DFT results

Bi5SbS3Te6, neutral S monovacancy (site 2 of 3) in a sheet, 30-atom supercell, referenced to the pure elements
functional: PBEsol
formation energy: 1.48 eV

PbSn3Mo12 (Fm-3)
functional: PBEsol
density of states within about 0.4 eV of the Fermi level: 0.581 states/eV per atom
energy of mixing from Mo3Sn and Mo3Pb in the Pm-3n structure: -0.340 meV/atom

Ga4Y3La (P4/mmm), Al dopant on a Ga site, 1 out of 16
functional: r2SCAN
substitution energy: 0.47 eV

(111) cubic ceria surface, 12.5 Å slab
functional: r2SCAN
surface energy: 0.86 J/m2
lab value: CeO2 (Fm-3m): mean surface energy = 0.86 J/m² (surface enthalpy, hydrated surface, averaged over facets, calorimetry on nanoparticles)

SrMgAl3 (I-4m2), neutral Mg interstitial, 45-atom cell
functional: r2SCAN
density of states within about 0.4 eV of the Fermi level: 0.280 states/eV per atom

(10-10) Ga2InRhSc4 surface (R-3m), 6.8 Å slab
functional: HSE12s
work function: 3.52 eV

In3GaAs4 (P3m1), neutral In-on-As antisite (site 1 of 4), 32-atom cell
functional: PBEsol
calculated gap between filled and empty levels: 0.000 eV

AlBiB2O6 (C2)
functional: PBEsol
bulk modulus: 30 GPa

NiCoScGe2 (I-4m2)
functional: PBEsol
elastic constant C13: 121.5 GPa
elastic constant C33: 238.2 GPa
elastic constant C44: 64.97 GPa
largest spin moment on one atom: 0.589 μB
Poisson's ratio (Hill average): 0.323
longitudinal speed of sound in a polycrystal: 5.497 km/s

(101) YMg5 surface (P4/mmm), 10.0 Å slab
functional: HSE06
calculated band gap: 0.00 eV

(100) Sr2Sb2Te surface (I4/mmm), 4.3 Å slab
functional: HSE06
calculated band gap: 1.07 eV

BeSr3N2O (P4/mmm)
functional: PBEsol
bulk modulus: 82 GPa

Al3Ni4Co (Cmmm)
functional: LDA
density of states within about 0.4 eV of the Fermi level: 0.692 states/eV per atom

AlGeO3 (P-31m)
functional: PBEsol
mean electron effective mass: 0.40 m_e

CuNiYMg (F-43m), Cd dopant on a Mg site, 1 out of 8
functional: PBEsol
density of states within about 0.4 eV of the Fermi level: 0.663 states/eV per atom

Ir3Cr (P6_3/mmc)
functional: vdW-DF-C09
density of states within about 0.2 eV of the Fermi level: 0.782 states/eV per atom
spin polarisation near the Fermi level: 30.48 %
largest spin moment on one atom: 0.896 μB